PET-MAD-S 1.6+D3(BJ) (machine-learned potential) run on ordered In0.25Ga0.75Se0.875S0.125 [#156], biaxially strained by +1% in the (0001) plane finished: lowest optical-branch frequency at the BZ center (negative for an imaginary mode) = 12.66 1/cm
optB88-vdW run on Br2Pb2Te [#166] finished: lowest optical-branch frequency at the BZ center (negative for an imaginary mode) = 39.50 1/cm
DFT (LDA) run on CV2 [#164] finished: lowest optical-branch frequency at the BZ center (negative for an imaginary mode) = 223.8 1/cm
DFT-PBEsol run on Pd7Sn [#225] finished: lowest optical-branch frequency at the BZ center (negative for an imaginary mode) = 79.61 1/cm, e-ph coupling constant = 0.226, conduction-electron mean free path at 300 K = 6.107 nm
DFT-r2SCAN run on ordered GaAs0.5Sb0.5 [#8], uniaxial strain ∥ [100]: -3% finished: lowest optical-branch frequency at the BZ center (negative for an imaginary mode) = 46.65 1/cm
SevenNet-0+D3(BJ) (machine-learned potential) run on BTe [#42] (remark: doubtful: it relaxed to a cell whose proportions differ from the given one's by over 8%) finished: lowest optical-branch frequency at the BZ center (negative for an imaginary mode) = 68.60 1/cm
DFT-HSE06 run on Al2Hf6Pt [#189] finished: lowest optical-branch frequency at the BZ center (negative for an imaginary mode) = 88.16 1/cm
rVV10 run on S2Sn3Te4 [#156], in the Zr3S2Te4 lattice finished: lowest optical-branch frequency at the BZ center (negative for an imaginary mode) = 19.29 1/cm
DFT-HSE06 run on ordered Cs2NaP0.5As0.5 [#187] (remark: doubtful: it relaxed to a cell whose proportions differ from the given one's by over 8%) finished: lowest optical-branch frequency at the BZ center (negative for an imaginary mode) = 14.73 1/cm
r²SCAN+rVV10 run on germanium monoselenide [#166], under +2.4% shear between [1-100] and [11-20] finished: lowest optical-branch frequency at the BZ center (negative for an imaginary mode) = 67.55 1/cm
PET-OMat-S (machine-learned potential) run on LaRhP [I41md] finished: lowest optical-branch frequency at the BZ center (negative for an imaginary mode) = 73.10 1/cm
DFT-r2SCAN run on GaHf2O [#160] finished: lowest optical-branch frequency at the BZ center (negative for an imaginary mode) = 83.51 1/cm